DFT results

We ran r2SCAN meta-GGA on CaZr4(PO4)6 (R-3) and found that its bulk elastic modulus is 93 GPa.